## CoNiCuAl [P4mm], on the lattice of IrNiCuAl
PBEsol results
remark: doubtful
mean Fermi velocity: 2.374 10⁵ m/s

## Ca3Ag3P2Sb [P-6]
PET-OMat-S (machine-learned potential) results
shear modulus (Hill average): 32.74 GPa
Young's modulus (Hill average): 82.67 GPa
elastic constant C11: 100.8 GPa
elastic constant C12: 38.94 GPa
elastic constant C13: 35.80 GPa
elastic constant C33: 100.1 GPa

## HfTaNbZrO8 [Cmm2, no. 35]
r2SCAN results
lattice constant a: 6.856 Å
lattice constant b: 6.872 Å
lattice constant c: 6.260 Å
density: 7.563 g/cm³
mean distance to the nearest neighbour: 2.035 Å
shortest distance from Ta to its first shell of neighbours: 2.010 Å

## Mg4SnSiO8 [P3m1, no. 156]
rigid-ion Morse (force field) results
elastic constant C11: 107.8 GPa
elastic constant C12: 92.37 GPa
elastic constant C13: 61.80 GPa
elastic constant C33: 263.3 GPa
elastic constant C44: 20.90 GPa